DFT results

[HSE06] CuSbSe(010) surface (space group Pnma), 10.2-Å-thick slab: theoretical VBM–CBM gap = 0.00 eV